vdW-DF3-opt2 run on cubic palladium copper arsenide Pd₂CuAs (Fm3̄m, cubic), neutral copper-on-arsenic antisite defect, cell size N_atoms = 32 finished: DOS near EF (about ±0.4 eV) = 0.463 states/eV per atom
DFT-PBEsol run on cubic barium scandium tin oxide Ba₂ScSnO₆ (Fm3̄m, cubic) finished: DOS near EF (about ±0.4 eV) = 0.707 states/eV per atom
vdW-DF2 run on δ-WN (P6̄m2, hexagonal) finished: DOS near EF (about ±0.4 eV) = 0.537 states/eV per atom
DFT-PBEsol run on Mg2YAg (Cmcm), Ti substituting for Y, 1 in 8 finished: DOS near EF (about ±0.4 eV) = 0.679 states/eV per atom, near-EF spin polarization = 5.70 %, highest spin magnetic moment among all atomic sites = 1.203 μB
DFT-PBEsol run on hexagonal Zr₅Ge₃O (P6₃/mcm, hexagonal) finished: DOS near EF (about ±0.4 eV) = 0.435 states/eV per atom
hybrid DFT (HSE06) run on monoclinic Cu₂GeTe₃ (Cm, monoclinic) finished: DOS near EF (about ±0.4 eV) = 0.092 states/eV per atom
DFT (r2SCAN) run on tetragonal strontium rhodium silicide SrRh₄Si₃ (P4/mmm, tetragonal) finished: DOS near EF (about ±0.4 eV) = 0.351 states/eV per atom
hybrid DFT (HSE06) run on tetragonal intermetallic Ni₂AuGa (P4/mmm, tetragonal), neutral gold-on-nickel antisite defect, cell size N_atoms = 32 finished: DOS near EF (about ±0.4 eV) = 0.167 states/eV per atom
r²SCAN+D3(BJ) run on monoclinic strontium silver germanide SrAg₄Ge₂ (P2/m, monoclinic), neutral interstitial oxygen atom, cell size N_atoms = 28 finished: DOS near EF (about ±0.4 eV) = 0.320 states/eV per atom
DFT (r2SCAN) run on monoclinic V₅Se₂S₂ (C2/m, monoclinic) finished: DOS near EF (about ±0.4 eV) = 0.648 states/eV per atom
vdW-DF3-opt2 run on KAg2 (P63/mmc) finished: DOS near EF (about ±0.4 eV) = 0.271 states/eV per atom
DFT (r2SCAN) run on trigonal zirconium tantalum aluminum carbide Zr₃Ta₃Al₂C₄ (P3m1, trigonal), neutral missing zirconium atom (site 3 of 3), cell size N_atoms = 36 finished: DOS near EF (about ±0.4 eV) = 0.301 states/eV per atom
DFT-PBEsol run on trigonal TaZr₂C₂N (P3m1, trigonal) finished: DOS near EF (about ±0.4 eV) = 0.283 states/eV per atom
vdW-DF-cx run on tetragonal intermetallic RuCo₂Al₃ (P4/mmm, tetragonal) finished: DOS near EF (about ±0.4 eV) = 0.522 states/eV per atom
DFT (r2SCAN) run on trigonal Nb₂V₂C₃Si (P3m1, trigonal) finished: DOS near EF (about ±0.4 eV) = 0.530 states/eV per atom
hybrid DFT (HSE06) run on rhombohedral tin germanide SnGe₁₁ (R3, rhombohedral), substitutional antimony on the tin site, 1 in every 4 substituted finished: DOS near EF (about ±0.4 eV) = 0.152 states/eV per atom
DFT (LDA) run on SrCoSi (P4/nmm), neutral N interstitial, 24-atom cell finished: DOS near EF (about ±0.4 eV) = 0.605 states/eV per atom
hybrid DFT (HSE06) run on trigonal intermetallic Zr₃Cr₈Al (P3m1, trigonal), substitutional hafnium on the zirconium site (next to 12 Cr and 4 Zr), 1 in every 9 substituted finished: DOS near EF (about ±0.4 eV) = 0.687 states/eV per atom
GFN1-xTB (tight binding) run on trigonal platinum titanium niobium sulfide PtTiNb₂S₈ (P3m1, trigonal), neutral interstitial oxygen atom, cell size N_atoms = 36 finished: DOS near EF (about ±0.4 eV) = 0.795 states/eV per atom
r²SCAN+rVV10 run on monoclinic intermetallic Ca₃YNi₈ (Cm, monoclinic) finished: DOS near EF (about ±0.4 eV) = 0.793 states/eV per atom
DFT (r2SCAN) run on tetragonal lanthanum osmium germanide LaOsGe₃ (I4mm, tetragonal), substitutional tin on the germanium site (6-fold site), x_Sn = 3.7% finished: DOS near EF (about ±0.4 eV) = 0.356 states/eV per atom
optPBE-vdW run on triclinic lanthanum platinum antimonide LaPt₅Sb (P1̄, triclinic), neutral missing platinum atom (11-fold site), cell size N_atoms = 42 finished: DOS near EF (about ±0.4 eV) = 0.541 states/eV per atom
DFT (r2SCAN) run on Pt11In5 (P2/m), neutral Pt vacancy (site 3 of 7), 32-atom cell finished: DOS near EF (about ±0.4 eV) = 0.403 states/eV per atom
DFT (r2SCAN) run on tetragonal intermetallic YTiPt₆ (P4/mmm, tetragonal), neutral missing platinum atom (next to 8 Pt and 4 Ti), cell size N_atoms = 32 finished: DOS near EF (about ±0.4 eV) = 0.473 states/eV per atom